Simulation summary

Task: estimate the B3LYP-D4/C-PCM with no outer waters result for [Ge(C6H4O7)(OH)2(H2O)]²⁻ in aqueous solution (octahedral, singlet, ligand bound by 1 alcohol O and 2 carboxyl O; ligand, in any protonation state: citrate).
Answer: bond length from Ge to the ligand's alcohol O 1.842 Å, bond distance between the germanium centre and the carboxyl O donor atom 1.968 Å, min. bond length (Ge-OH) 1.819 Å, longest Ge–OH bond 1.829 Å and r(Ge–O_water) 2.143 Å